Simulation summary

| Crystal | System | Functional | Remark | Mean length of the bonds involved in the stretch [Å] |
|---|---|---|---|---|
| α-cristobalite SiO2(101) surface with 4.9 single silanol groups per nm² | band of the Si-O stretch of OH bonded to Si (mixed with the bend of OH bonded to Si; motion of the slab's own bonds; the lower in wavenumber of 2 such; one mode per cell) at the reacting site after the step O-HfCl3* + iPrOH → O-HfCl2(OiPr)* + HCl (earlier: HfCl4 binds at O-H and loses Cl as HCl), 1.6 nm² per periodic cell | rev-vdW-DF2 | the product may have lower forms | 1.636 |